Computed values

[DFT-HSE06] B_Si near the Si3N4/Si(001) interface, 0.7 Å into the Si from interface 1 (remark: one site in one model; shallow levels aren't counted; includes a wider rearrangement of the stack): thermodynamically stable charge state with the Fermi level at the Si valence band maximum = 1 e, equilibrium defect charge for the Fermi level at E_C of Si = -1 e